r²SCAN gives the (11-20) surface of Sc2Ir3Al (P-3m1) a surface energy σ of 2.1 J/m^2.

r²SCAN+U predicts that monoclinic Ca3Fe2Si4O14 (P21/c) has a density ρ of 3.33 g/cm³ and a formation energy with respect to competing phases of 107 meV/atom.

r²SCAN gives the (0001) surface of Ni3GaSn2 (P6/mmm) (no spin) a surface energy σ of 1.2 J/m^2.

r²SCAN with independent particles and HSE06's gap, at long wavelengths predicts that cubic magnesium fluorozirconate (gap: HSE06, wavelength: 589, thickness: 500) has a n(0) (IPA) of 1.40 and an IPA birefringence Δn(0) in the static limit of 0.000.

r²SCAN predicts that a B interstitial (B_i) in orthorhombic PbO2 (plumbic oxide) (Pnma) has a single-atom boron binding energy in the host of 5.75 eV, a relaxation volume Ω_rel of an interstitial boron atom of 29.6 Å3 and a change in total magnetic moment of the cell on adding one B atom of 0.00 Bohr magnetons.

r²SCAN+rVV10 predicts that Ag2HgSnSe2S2 (C2) has a formation energy of -0.3 eV per atom.

an optimally tuned hybrid (PBE-based) predicts that chalcopyrite CuGaSe2 (I-42d) has an optimally tuned αSR of 25.8 % and a mean-square spread of the Wannier orbital chosen for optimal tuning of 3.95 Å².

r²SCAN predicts that the rhombohedral Ba4SrZr5O15(01-15) surface (R-3m) has a surface energy σ of 1.2 J/m^2.

r²SCAN predicts that LaMgNi2 (Pmma) has a formation energy of -0.2 eV per atom.

r²SCAN gives the (210) surface of RhPtBe2 (Fm-3m) a surface energy σ of 2.6 J/m^2.

HSE gives trigonal Sr2Bi2S5 (P-3m1) a calculated Eg^dir of 1.79 eV and a calculated energy gap including spin-orbit interaction of 1.17 eV.

r²SCAN gives rhombohedral Zr12Al12C4S (R3m) (non-spin-polarized) a density ρ of 5.07 g/cm³, an atomisation energy per atom of 5.69 eV per atom and an electronic density of states at the Fermi level N(EF) of 0.467 per eV per atom.

r²SCAN predicts that hexagonal Ti2IrGa3 (P63/mmc) has a bulk modulus K of 160 GPa.

r²SCAN gives a neutral N vacancy (VN) in orthorhombic ScTi2N (Cmmm) an energy to create a vacancy of the most electronegative constituent of 4.60 eV and a M_tot(with vacancy) − M_tot(pristine) of 0.00 Bohr magnetons.

HSE06+D3 gives cubic HgTe (mercury(II) telluride) (F-43m) a formation energy of -0.2 eV per atom. Experiment gives it a formation enthalpy of -32.2 kJ/mol (cubic, 298 K).

r²SCAN gives rhombohedral SnSb3 (R-3m) a density ρ of 6.51 g/cm³, a formation energy with respect to competing phases of 18 meV/atom, an atomisation energy per atom of 2.72 eV per atom and an electronic density of states at the Fermi level N(EF) of 0.27 per eV per atom.

r²SCAN gives triclinic Bi2S6O21 (P-1) a density ρ of 4.01 g/cm³, a formation energy with respect to competing phases of -37 meV/atom and an atomisation energy per atom of 4.19 eV per atom.

r²SCAN predicts that rhombohedral Zn4SeS3 (R3m) has a net magnetization of 0.0 μB per atom.

HSE gives α-quartz silicon(IV) oxide (P3121) a calculated Eg of 7.8 eV. When it is measured, the band gap is 9.0 eV (quartz, approximate).

r²SCAN gives TiTa3Co2 (Fmm2) a net magnetization of 0.0 μB per atom.

the study of a defect (r²SCAN, against HSE06's band edges) predicts that a N interstitial (N_i) in trigonal Sr9Sn3O2 (P-3m1) has an E_f(defect) at EF = (EV + EC)/2 for the most favorable chemical potentials of -0.94 eV and an interstitial formation energy at mid-gap (elemental reference) of -3.28 eV.

r²SCAN+U ΔSCF, scaled to measurement predicts that orthorhombic Y3GaO6 (Cmc21) has an estimated energy of the first Ce³⁺ 4f–5d absorption band of 3.01 eV.

r²SCAN predicts that triclinic Nb48InSi15 (P1) has a net magnetization of 0.0 μB per atom.

r²SCAN+rVV10 gives Mg3CdTe4 (P-4m2) a modulus of elasticity in shear of 13 GPa and a tensile modulus of 36 GPa.